Computed values

At the transition-state theory on optB88-vdW//r²SCAN+rVV10 level, HfCl4 adsorbed on a full inhibitor layer of acetic acid (bound by AcOH + OH* → C2H3O2* + H2O; 3.4 per nm²), less one molecule per cell, on amorphous SiO2 with 4.1×10¹⁴ OH/cm² (1.45 nm² supercell, gas pressure 10 Pa) (remark: not checked against measurements; one patch of a glass that a learned potential made; the slab has a lower form; with estimated vibrations) shows a log10 θeq of the intact molecule at 250 °C, neglecting reactions of -1.6.